| formula | space group | case | theory | remark | energy of formation [eV per atom] |
|---|---|---|---|---|---|
| Sc2Ge2Se5 | No. 164 | - | rev-vdW-DF2 | - | -1.0 |
| Zr3CN2 | No. 12 | ordered, space group C2/m, 50% unlike pairs | r²SCAN | - | -1.7 |
| TiVCN | No. 160 | - | r²SCAN+rVV10 | doubtful: it includes the strain energy of another functional's geometry | -1.3 |
| Au3Ag3Sn2 | No. 187 | - | PET-OMat-S (machine-learned potential) | - | -0.1 |
| VSnS2Se2 | No. 164 | - | WC | doubtful: it includes the strain energy of another functional's geometry | -0.5 |
| Zn2ScAl3O8 | No. 8 | - | revPBE | doubtful: it includes the strain energy of another functional's geometry | -2.5 |
| TaOSe | Cmmm | - | r²SCAN | - | -1.6 |
| Cu2MnSn | Ama2 | - | PBEsol | not the ground state | 0.1 |
| KScTi2O6 | No. 25 | - | r²SCAN | - | -3.3 |
| ordered In0.75Ga0.25As | No. 160 | - | PET-OMAD-S (machine-learned potential) | - | -0.2 |
| TaMoN2 | P-3m1 | - | r²SCAN | - | -0.8 |
| Ga2B2N3As | Pmm2 | - | PET-OMAD-S (machine-learned potential) | doubtful: it includes the strain energy of another functional's geometry | -0.3 |
| In2GeSiO7 | No. 8 | - | r²SCAN | doubtful: it includes the strain energy of another functional's geometry | -2.2 |
| TaMoS2Se2 | No. 187 | - | PET-OMat-S (machine-learned potential) | doubtful: it includes the strain energy of another functional's geometry | -0.8 |
| LiBiPb2O6 | No. 146 | - | r²SCAN | doubtful: it includes the strain energy of another functional's geometry | -1.3 |
| TiW2VSi4 | No. 25 | - | MS2 | doubtful: it includes the strain energy of another functional's geometry | -0.1 |
| Pd3AlPb2Cl2 | No. 44 | - | rev-vdW-DF2 | - | -0.4 |
| V6AlSiC4 | No. 187 | - | PBEsol | - | -0.6 |
| GaVTe4 | No. 187 | - | vdW-DF-cx | doubtful: it includes the strain energy of another functional's geometry | -0.1 |
| ordered Zr0.5Ti0.5NiSi2 | No. 6 | - | PBEsol | doubtful: it includes the strain energy of another functional's geometry | -0.7 |
| Rh3Co2Al5 | No. 12 | - | PBE | - | -0.9 |
| Ta5NbC6 | No. 47 | - | RPBE | doubtful: it includes the strain energy of another functional's geometry | -0.6 |
| SbScO3 | No. 99 | - | r²SCAN | doubtful: it includes the strain energy of another functional's geometry | -2.4 |
| In6GaTe6Se | No. 160 | - | PBE | doubtful: it includes the strain energy of another functional's geometry | -0.3 |